compound, space group, case, theory, result
ScHf5N3, C2/m, (001) surface, r²SCAN, surface energy 2.02 J/m2
Cu₃Ni₂Zr, Imm2, -, r²SCAN, shear modulus 74 GPa; Young's modulus 194 GPa
Ti₂Hf₅Sc₂N₁₀, C2/m, -, r²SCAN, density 9.17 g/cm³; energy above competing phases 20 meV/atom; cohesive energy 7.11 eV/atom; states at Fermi level 0.27 per eV per atom
ZnBa₂O₂Cl₂, Cmce, -, r²SCAN, net magnetic moment 0.00 μB/atom
NaMgHf2B6, P-3m1, -, r²SCAN, net magnetic moment 0.00 μB/atom
TeSO₅, P1̄, -, r2SCAN+rVV10, shear modulus 26 GPa; Young's modulus 65 GPa
Sc2ZnSbI, R-3m, "(0001) surface, slab: large", RPBE, adsorption energy of OH by RPBE -0.22 eV; adsorption energy of OOH by RPBE 3.89 eV; adsorption energy of OH less that of OOH by RPBE -4.1 eV
NiGd₂BaO₅, Immm, -, HSE06, calculated band gap 3.58 eV
NbTiN₂, R3̄m, -, r²SCAN, shear modulus 169 GPa; Young's modulus 429 GPa
stannite CdCu₂SiTe₄, -, -, r²SCAN, electronic permittivity by r2SCAN 10.76
HfThCu₇Ba₁₆Te₇O₄₈, P4/mmm, -, r2SCAN+U, largest atomic moment 0.73 μB; magnetisation 0.00 T; lead of parallel spins over the best other order -12 meV per magnetic atom
pyrochlore Ru₂Pb₂O₇, -, -, r²SCAN, density 8.77 g/cm³; cohesive energy 4.65 eV/atom; states at Fermi level 0.48 per eV per atom